Simulation summary

clean C54-TiSi₂(001) surface, reaction Hf(MeCp)2Me(OMe) → C14H19HfO* + H* (by C-H scission; Hf(MeCp)2Me(OMe) = methoxo(methyl)bis(methylcyclopentadienyl)hafnium), slab cell with a surface area of 1.57 nm²; rev-vdW-DF2//r2SCAN+rVV10 (remark: not checked against measurements; the slab has a lower form); ΔE_rxn (separated reactants → adsorbed products): -1.92 eV
Al₂O₃ (amorphous, bare surface), reaction [C6H6N]* + Ru(tmm)(CO)3 → [C6H6N]Ru(tmm)(CO)2* + CO (Ru(tmm)(CO)3 = tricarbonyl(trimethylenemethane)ruthenium) at a full inhibitor layer of aniline (bound by aniline → C6H6N* + H*; 2.7 per nm²), less one molecule per cell,, slab cell with a surface area of 1.11 nm²; ωB97M-V//r2SCAN+rVV10 (remark: not checked against measurements; one patch of a glass that a learned potential made); ΔE_rxn (separated reactants → adsorbed products): 0.57 eV; reaction energy between isolated reactants and isolated products: 0.96 eV